Calculated properties

crystal; space group; case; theory; result
zirconium rhodium bismuth antimonide Zr₂Rh₂BiSb; R3m; uniaxial strain ∥ [0001]: +1%; GGA-PBE; volume per atom 21.8 A^3/atom
Ag₂CaGeO₄; I4̄2m; uniaxial strain ∥ [100]: +1.6%; GGA-PBEsol; "hole effective mass mh* harmonically averaged over directions 2.275 m_e; E_strained − E_unstrained 0.432 meV/atom; longitudinal stress in uniaxial tension (+) or compression (−) 0.628 GPa"
HgCd₅Se₂Te₄; P3m1; -; Stillinger-Weber (force field); "polycrystalline shear modulus in the Voigt-Reuss-Hill approximation 21.56 GPa; Young's modulus E in the Hill approximation 55.92 GPa; c11 76.08 GPa; c12 32.39 GPa; c13 28.96 GPa; c33 80.28 GPa"
ordered In₀.₅Ga₀.₅Sb; P3m1; -3.6% (101̄0) biaxial strain; GGA-PBEsol; "lattice parameter c 7.090 Å; volumetric mass density 5.884 g cm⁻³; average nearest-neighbour interatomic distance 2.653 Å; shortest Sb–X distance (X in the first shell) 2.607 Å; longest Sb bond length in the first coordination shell 2.763 Å; strain component in the direction normal to (101̄0) 2.954 %"